Simulation summary

Formula & Space group & Case & Theory & Remark & Mean distance from the Lu site to its 3 nearest neighbours [Å] \\
\hline
LaLuAl2O6 & R32 & using the LaScAl2O6 cell parameters & DFT (PBE) & doubtful & 2.227 \\